DFT results

At the GLLB-SC level, Ta₂Se₅ (Pmmn, orthorhombic) shows a conduction-band effective mass of 0.81 m₀.

According to AM05, RuPt₄NiGe₄ (Amm2, orthorhombic) (remark: doubtful: it includes the strain energy of another functional's geometry) has a heat of formation of -0.35 eV/atom.

According to MGGAC, IrCu₅ (R32, rhombohedral) has an average DOS within approximately ±0.2 eV of the Fermi level of 0.418 states/eV per atom.

According to HSE06, Al₇N₃As₃Sb (Imm2, orthorhombic) has a calculated VBM–CBM gap of 0.00 eV.

At the MACE-MPA-0 (machine-learned potential) level, ScAg₅As (P4/mmm, tetragonal) (remark: without LO-TO splitting) shows a highest Γ-point phonon frequency of 161 cm-1.

According to rigid-ion Morse (force field), Sr₂Sc₂O₅ (P4/mmm, tetragonal) (uniaxial [100] strain of -3%, laterally clamped) has an energy relative to the unstrained structure of 9.316 meV atom⁻¹ and a uniaxial stress (tension positive) of -6.714 GPa.

At the r²SCAN level, Y₂AgCd (P4/mmm, tetragonal) (+2.4% (001) biaxial strain) shows an average DOS within approximately ±0.2 eV of the Fermi level of 0.693 states/eV per atom, an average electron speed at the Fermi level of 4.164 10⁵ m/s and a ⟨σ_∥⟩ (tension positive) of 2.355 GPa.

According to Stillinger-Weber (force field), ordered Cd₀.₆₂₅Hg₀.₃₇₅Se₀.₇₅Te₀.₂₅ (R3m, rhombohedral) (-1.5% strain applied along the [11̄00] axis) has an energy relative to the unstrained structure of 1.243 meV atom⁻¹ and a uniaxial stress (tension positive) of -0.878 GPa.

According to LDA, NbWMn₂ (Fm3̄m, cubic) has an average DOS within approximately ±0.2 eV of the Fermi level of 1.148 states/eV per atom and an average electron speed at the Fermi level of 2.596 10⁵ m/s.

According to PBE0@PBE, BaSrZr2O6 (Imm2) (-2% uniaxial strain along [100]) has a calculated minimum direct energy gap of 6.138 eV.

At the BLYP level, LiTcO₄ (Cmcm, orthorhombic) shows a calculated VBM–CBM gap of 2.86 eV.

According to PBEsol, YCo₂Ga₂ (I4/mmm, tetragonal) has a volume per atom of 15.7 Å3/atom.

According to PET-OMat-S (machine-learned potential), Fe₃CoPdIr (P3m1, trigonal) has a volume per atom of 13.1 Å3/atom.

At the PBEsol level, FeTi₂S₄ (Fd3̄m, cubic) shows a volume per atom of 17.1 Å3/atom.

According to HSE06, AuSbAs (P2₁3, cubic) has a volume per atom of 22.6 Å3/atom.

At the r²SCAN level, ordered Mg₀.₅Cd₀.₅Pd₂Ga (P4/mmm, tetragonal) shows a volume per atom of 15.3 Å3/atom.

At the mTASK level, In₂Si₂S₅O (Cm, monoclinic) shows a calculated minimum direct energy gap of 2.262 eV.

According to HSE06, Hf₂RuPdP₂ (Fdd2, orthorhombic) has a cell parameter a of 8.414 angstrom, a b of 8.410 angstrom, a lattice parameter c of 11.78 angstrom, a ρ of 9.983 g/cm³ and an average nearest-neighbor distance of 2.542 angstrom.

According to PBEsol, Sr₂CaMgCu₄As₄ (C2/m, monoclinic) has a volume per atom of 19.7 Å3/atom.

According to HSE06+D3(BJ), Pt₃Se₄Te₂ (Cm, monoclinic) has a calculated VBM–CBM gap of 0.00 eV.

At the GFN1-xTB (tight binding) level, MoCo₃Si₄ (R3, rhombohedral) shows a volume per atom of 13.1 Å3/atom.

At the r2SCAN+D3(BJ) level, C7H7ClO4 (P-1) shows a calculated VBM–CBM gap of 2.90 eV.

At the PBEsol+DMFT level, Ir₄PdNi (Amm2, orthorhombic) shows a largest screened d-shell local moment in the paramagnetic phase of 0.200 μB, a largest instantaneous d-electron local moment of 1.062 μB and a quasiparticle mass enhancement of 1.165.

At the PBEsol level, CeLi₂In (P4/mmm, tetragonal) (67% unlike-species pairs, P4/mmm ordering) shows an average DOS within approximately ±0.4 eV of the Fermi level of 2.086 states/eV per atom, a near-E_F spin polarization of 53.86 %, a highest spin magnetic moment among all atomic sites of 0.934 μB and a total-energy difference E − E(ordered Fm3̄m) of 210.4 meV atom⁻¹.